A Mg substitutional on Mo in tetragonal strontium molybdate(VI) (substitution level 1/4) was studied in hybrid DFT (HSE06) (remark: doubtful), where its calculated widest band gap in the vicinity of the Fermi level equals 2.971 eV.

YLa5P2S4 (P1, #1) was studied in PET-MAD-S 1.6 (machine-learned potential), where its Voigt–Reuss–Hill shear modulus equals 44.58 GPa, its E_Hill equals 112.0 GPa, its maximum phonon frequency at Γ (simulation cell) equals 274.9 cm^-1, its energy of mixing ΔE_mix (reference states: Y3PS2 and La3PS2, both in space group C2/m) equals 12.84 meV atom⁻¹, its polycrystalline Poisson's ratio ν (Hill average) equals 0.256 and its longitudinal wave velocity of the polycrystalline aggregate equals 5.068 km s⁻¹.

InRhZrMg (110) (F-43m, #216) (9.3 Å thick film) was studied in LDA+SOC, where its E_surf equals 1.65 J m⁻².

Within hybrid DFT (HSE06), Sc4La2Ge3O2 (101) (I4/mmm, #139) (12.6 Å thick film) is found to have a work function of 2.64 eV.

D019 SnTi3 (P63/mmc, #194) was studied in r²SCAN-L, where its average DOS within approximately ±0.2 eV of the Fermi level equals 1.101 states/eV per atom.

A Ga substitutional on Ge (next to 1 S and 5 Te) in Ge6SSeTe4 (Pm, #6) (substitution level 1/24) was studied in DFT-PBEsol, where its substitutional energy equals -0.15 eV.

Within DFT (r2SCAN), Pt4InP (P4/mmm) is found to have an average DOS within approximately ±0.4 eV of the Fermi level of 0.309 states/eV per atom.

A Ni substitutional on Cu in Cu4PtTa (F-43m, #216) (substitution level 1/16) was studied in AM05, where its average DOS within approximately ±0.4 eV of the Fermi level equals 0.467 states/eV per atom.

A (10-11) film of MgSnP (about 8 Å thick (on the ordered crystal's own axes)) was studied in HSEsol, where its work function equals 4.31 eV.

Within HISS, a Sr substitutional on La in LuYLa2O6 (P21/c, #14) (substitution level 1/8) is found to have a calculated widest band gap in the vicinity of the Fermi level of 6.648 eV, a calculated energy of the lowest unoccupied state relative to the highest occupied state of 0.000 eV, a total magnetization of the cell of 1 Bohr magnetons and a highest spin magnetic moment among all atomic sites of 0.235 Bohr magnetons.

A neutral missing Zn atom (site 1 of 3) in Zn3CaF8 (Cm, #8) (36-atom simulation cell) was studied in r²SCAN+D3(BJ)-ATM (remark: doubtful), where its total magnetization of the cell equals 2 Bohr magnetons.

Within PBEsol+DMFT, the (110) surface of full-Heusler TiMn2Ge (Fm-3m) (4.1 Å film) is found to have a calculated band gap Eg of 0.00 eV.

Within hybrid DFT (HSE06), a Cd substitutional on Au in Au2Ca2Ba (I4/mmm, #139) (substitution level 1/10) is found to have a substitutional energy of 0.99 eV.

A La substitutional on Gd in C15 Ni2Gd (substitution level 1/8) was studied in DFT-PBEsol, where its length of lattice vector a equals 7.096 angstrom, its average of the 16 shortest interatomic distances from the doping site equals 2.997 angstrom and its relative variation of the volume per atom equals 0.821 %.

Within DFT-PBEsol, a Ga substitutional on In in L12 InNi3 (substitution level 1/8) is found to have a length of lattice vector a of 3.665 angstrom, an average of the 12 shortest interatomic distances from the doping site of 2.527 angstrom and a relative variation of the volume per atom of -1.452 %.

Within DFT (r2SCAN), a (100) film of PdTa8 (approximately 10 Å thick, with Nb on the outermost Ta sites) is found to have a work function of 3.61 eV.